First-principles data

TS of the B(CH2)(CH3)2 + HBr abstraction channel in the gas-phase reaction of Br atoms with B(CH3)3, doublet path by ωB97X-D3(BJ) → breaking C–H bond length 1.63 Å, Mayer bond order (MBO) of the C–H bond being broken 0.24, distance between the Br and H atoms of the bond being made 1.51 Å, Br–H Mayer bond order (forming bond) 0.76